crystal & symmetry & system & functional & remark & result \\
\hline
Ca$_2$Cl$_5$Rb & Immm, No. 71 & at 1.5 GPa & r²SCAN & - & first-shell Rb bond distance (max.) 3.472 Å; ΔV/V -4.667 % \\
Cu$_2$RbS$_4$V & Ama2, No. 40 & - & HSE & doubtful: a label or description may not fit the structure that was computed & first-shell Rb bond distance (max.) 4.308 Å \\
CsRb2NbSe3Te & Cm & +1% uniaxial strain along [010] & HSE & - & first-shell Rb bond distance (max.) 3.784 Å \\